First-principles data

Q: What does RPBE//rev-vdW-DF2 give for the reaction Sc(Me-amd)(Cp)* → Sc(Cp)* + Me-amd* on Al/Sc-terminated Al3Sc(111) (Me-amd: N,N'-dimethylacetamidinate) (remark: this method puts whole depositions too far uphill)?
A: The ΔE of reaction with adsorbates at infinite separation is 0.85 eV.

Q: What does r²SCAN + T-matrix and Boltzmann transport give for interstitial Ni in 3C-SiC in F-43m (neutral, 1e20 defects/cm³) (remark: this method missed its lab check)?
A: The mean phonon-defect scattering rate at 2 THz (force-constant perturbation only) is 0.084 ns⁻¹, the mean phonon-defect scattering rate at 3 THz (force-constant perturbation only) is 0.47 ns⁻¹, the mean phonon-defect scattering rate at 4 THz (force-constant perturbation only) is 1.7 ns⁻¹, the mean phonon-defect scattering rate at 6 THz (force-constant perturbation only) is 11 ns⁻¹, the mean phonon-defect scattering rate at 8 THz (force-constant perturbation only) is 45 ns⁻¹ and the mean phonon-defect scattering rate at 12 THz (force-constant perturbation only) is 50 ns⁻¹.

Task: estimate the r²SCAN + a Boltzmann size-effect model result for CrB-type ZrAl in Cmcm ((110) top surface, current along [001], single crystal with fully diffuse surfaces) (remark: not checked against measurements; its bulk resistivity comes from a calculation that missed its lab check).
Answer: electrical resistivity at T = 295 K for a square cross-section interconnect line with 5 nm width 70.6 uOhm cm, electrical resistivity at T = 295 K for a square cross-section interconnect line with 10 nm width 56.7 uOhm cm and electrical resistivity at T = 295 K for a square cross-section interconnect line with 20 nm width 49.3 uOhm cm

Task: estimate the PBEsol on HSE06 geometries result for a Co_Ga center in GaN (charge 0, spin 2, about Cs symmetry, nucleus: Ga with 4 N at 1.94 to 1.95 Å, 3.18 Å from the atom with the most spin, mean of 2 alike, the lower in isotropic coupling's size of 2 such) (remark: not a gapped ground state in this method).
Answer: ⁶⁹Ga quadrupole coupling constant 1.42 MHz and integrated spin magnetization in the atom's Voronoi volume 0.011 electrons

Task: estimate the scalar-relativistic CCSD(T) result for an isolated neutral Pd–Ir atom pair (lowest electronic state found, classical scattering, repulsive part of the potential, vs. center-of-mass energy) (remark: not checked against measurements).
Answer: elastic momentum-transfer cross section Q_m at 100 eV 5.09 Å²

Task: estimate the r²SCAN result for an O atom (bonded to 2 In and 1 Ga; 2.79 Å from the defect) at an O vacancy holding two H (charge +2; as one H on metal and a hydroxyl; the missing O was bonded to 4 In; nearest metals In at 2.1 Å, In at 2.3 Å, In at 2.6 Å, In at 2.6 Å and In at 3.3 Å) in amorphous 4:2:3 indium-gallium-zinc oxide (remark: not checked against measurements; a learned potential made the glass; without the cell's charged background, about 0.2 eV higher per unit of positive charge; with the core hole its sign may differ).
Answer: initial-state oxygen 1s core-electron binding energy minus its mean value in the film without defects 0.37 eV and O 1s binding energy shift in the initial-state approximation, relative to the same atom without the defect 0.32 eV

Q: What does r²SCAN-D4//ωB97X-D3(BJ) give for gaseous GeH2(vinyl) (name: dihydrido(vinyl)germanium) (remark: not checked against measurements)?
A: The ionization energy without geometry relaxation is 7.95 eV, the adiabatic ionisation energy is 7.27 eV, the vertical EA is 0.94 eV, the adiabatic electron affinity (AEA) is 1.52 eV and the anion VDE is 2.03 eV.

Q: What does ωB97M-V//r²SCAN+rVV10 give for the reaction O-H* + Ru(EtCp)2 → O-Ru(EtCp)* + EtCpH (Ru(EtCp)2 = bis(ethylcyclopentadienyl)ruthenium) at a full inhibitor layer of trimethoxy(propyl)silane (bound by Si(nPr)(OMe)3 + H* → SiC5H13O2* + CH4O; 1.6 per nm²), less one molecule per cell, on a-Ta2O5 with a surface OH coverage of 4.7 per nm² (in-plane cell area 1.27 nm²) (remark: not checked against measurements; one patch of a glass that a learned potential made; the slab has a lower form)?
A: The final-state energy with products adsorbed, relative to reactants at infinite separation is -0.37 eV and the net reaction energy with reactants and products at infinite separation is 1.59 eV.

Task: estimate the transition-state theory on rev-vdW-DF2//r²SCAN+rVV10 result for the reaction Ta(NtBu)(NMe2)3 → Ta(NtBu)(NMe2)2* + NMe2* (Ta(NtBu)(NMe2)3 = (tert-butylimido)tris(dimethylamido)tantalum) at a full inhibitor layer of aniline (bound by aniline → C6H6N* + ½ H2; 2.0 per nm²) on bare W(110) (1.48 nm² cell, gas at 10 Pa) (remark: not checked against measurements; with estimated vibrations).
Answer: log10 of the rate constant from the adsorbed state in s⁻¹ at 250 °C 3.4

Q: What does PBE0-D3(BJ)//ωB97X-D3(BJ) give for the post-reactive complex for NiCl2 + Al(CH3)3 → Ni(CH3)Cl + Al(CH3)2Cl (ligand exchange, gas phase) (triplet electronic state) (remark: not checked against measurements)?
A: The ΔH_298 with respect to the isolated reactants is -164.3 kJ mol⁻¹.

Task: estimate the RPBE//rev-vdW-DF2 result for the reaction Ru(EtCp)(dmpd)* → Ru(cyclo[C(CHCH3)CHCHCHCH])(dmpd)* + H* on Ru(0001) precovered with 10.1 H per nm² (1.59 nm² cell, dmpd: 2,4-dimethylpentadienyl) (remark: the search may have missed a lower arrangement of the layer; the reactant is unbound in this method, so this means little).
Answer: barrier height from the adsorbed reactant to the transition state 1.10 eV

Task: estimate the rev-vdW-DF2 result for BH adsorbed on Mo(110) with an Cl precoverage of 8.9 nm⁻² (slab cell with a surface area of 1.12 nm²).
Answer: adsorbate net charge from Bader charge analysis -0.50 e, change in work function due to adsorption 0.05 eV and highest harmonic wavenumber of the adsorbate 2509 cm⁻¹

Q: What does binary-encounter-Bethe (BEB) theory on Hartree-Fock orbitals with an ωB97M-V threshold give for gaseous AlBr3(SMe2) (name: tribromo(dimethyl sulfide)aluminium) (remark: not checked against measurements)?
A: The peak electron-impact total ionization cross section (TICS) is 23.0 Å² and the peak position of the electron-impact ionization cross section is 64 eV.

Task: estimate the r²SCAN+rVV10 result for Al(111) slab, initially bare, with H surface coverage of 14.5 atoms per square nanometre (0.83 nm² slab cell) (remark: a rebuilt layer, which a real surface needn't reach; this method missed its lab check on level shifts).
Answer: work function (WF) 4.38 eV and work function change upon surface modification 0.19 eV

Task: estimate the a mean-field microkinetic model on rev-vdW-DF2 (worse than guessing on published processes) result for thermal PtSi ALD on PtSi(011) (Si termination, b < a < c) with Pt(CH2CHCH2)2 as the precursor and SiCl4 followed by H2 as co-reactants (doses: 10 Pa for 2 s then 100 Pa for 10 s then 100 Pa for 10 s, with 5 s purges) (remark: this model missed its lab check; growth from the precursor alone may be false; the model has no sink for the precursor's carbon, so any that stays limits growth; saturation is unsure, as dense layers rebuild the surface; self-limited growth, off the film's composition, with solid C favoured; not yet steady).
Answer: net growth per cycle (GPC) of Pt at 200 °C 0.59 atoms/nm² and net growth per cycle (GPC) of Si at 200 °C 0.00 atoms/nm²

Q: What does HSE06-D3(BJ)//r²SCAN+rVV10 give for the reaction N-H* + Ru(EtCp)(dmpd) → N-Ru(EtCp)* + Hdmpd (Ru(EtCp)(dmpd) = (2,4-dimethylpentadienyl)(ethylcyclopentadienyl)ruthenium) at a full inhibitor layer of acetylacetone (enol) (bound by Hacac + NH2* → C5H7O2* + NH3; 3.4 per nm²), less one molecule per cell, on a-Si3N4 slab terminated by NH2 (4.3 nm⁻²) and NH (4.3 nm⁻²) (in-plane cell area 1.16 nm²) (remark: not checked against measurements; its edge-sharing tetrahedra may be unusually reactive; one patch of a glass that a learned potential made; the slab has a lower form)?
A: The final-state energy with products adsorbed, relative to reactants at infinite separation is 2.23 eV.

Task: estimate the DD-PBE0 on HSE06 geometries result for a Ni_i center in monoclinic HfO2 (charge +1, spin 1/2, about Ci symmetry, nucleus: Hf with 7 O at 2.05 to 2.22 Å, 2.93 Å from the atom with the most spin, mean of 2 alike) (remark: hardly checked against measurements for such a metal; the isotropic part lacks core polarization).
Answer: isotropic hyperfine coupling constant of ¹⁷⁷Hf -1.69 MHz and ¹⁷⁷Hf anisotropic hyperfine parameter b (A∥ = a + 2b) -0.05 MHz

Task: estimate the PBEsol + Landauer transport result for the (11-26)[1-100] symmetric tilt grain boundary in hcp Re (remark: the same calculation in r2SCAN missed its lab check).
Answer: resistance-area product 0.805 fΩ m², mean electron reflection probability 53.6 % and specific Landauer conductance (per unit area) 0.6650 ×10¹⁵ S/m²

Q: What does optB88-vdW//rev-vdW-DF2 give for the reaction Co(tmeda)Cl* → CoCl* + tmeda* on Si-terminated CoSi2(111) (tmeda: tetramethylethylenediamine) (remark: this method puts whole depositions too far uphill)?
A: The ΔE of reaction with adsorbates at infinite separation is -0.21 eV.

Task: estimate the r²SCAN result for a Mo_i center in AlN.
Answer: net atomic charge of Mo from Bader analysis, defect charge state +3 1.29 e, net atomic charge of Mo from Bader analysis, defect charge state +2 0.77 e, net atomic charge of Mo from Bader analysis, defect charge state +1 0.21 e and net atomic charge of Mo from Bader analysis, defect charge state 0 -0.36 e

Q: What does r²SCAN give for a vacancy of Ti next to interstitial H in anatase TiO2 in I41/amd (charge -3, C1 symmetry, local vibrational mode: the 2nd highest of 2, a bend or wag of H across its bond to O)?
A: The ¹⁶O → ¹⁸O isotope shift of the harmonic frequency for an O atom 0.99 Å from the defect H atom is -3.8 cm⁻¹.

Q: What does PBE0-D3(BJ)//ωB97X-D3(BJ) give for the gas-phase dissociation SiMe3(iPr) → SiMe2(iPr) + CH3 (remark: not checked against measurements)?
A: The ΔE_diss(0 K) is 3.79 eV.

Q: What does LAK on r²SCAN geometries give for a Ga atom (neighbours O at 1.82, 1.83, 1.88 and 1.88 Å; nearest metal Ga at 3.01 Å; 4.22 Å from the defect) at an O vacancy (charge +1; the missing O was bonded to 2 Ga and 2 Zn; nearest metals Ga at 1.9 Å, Zn at 1.9 Å, Zn at 2.5 Å, Zn at 3.0 Å and Ga at 3.1 Å) in amorphous Ga-Zn oxide (Ga:Zn = 1:1) (remark: not checked against measurements; a learned potential made the glass; the isotropic part lacks core polarization; this form is never the stable one in HSE06)?
A: The isotropic hyperfine coupling a_iso of gallium-69 is 83.0 MHz, the ⁶⁹Ga hyperfine tensor eigenvalue closest to zero is 79.0 MHz, the principal ⁶⁹Ga hyperfine coupling constant of intermediate magnitude is 79.0 MHz and the largest-magnitude principal component of the gallium-69 hyperfine interaction is 92.0 MHz.

Q: What does a collision-limit estimate on PBE0-D3(BJ) give for the gas-phase reaction ZrCp2(OtBu)2 → ZrCp2(OtBu) + OtBu (remark: not checked against measurements)?
A: The maximum possible log10 k∞ at 200 °C, k∞ in s⁻¹ is -21.2, the maximum possible log10 k∞ at 300 °C, k∞ in s⁻¹ is -13.9 and the maximum possible log10 k∞ at 400 °C, k∞ in s⁻¹ is -8.7.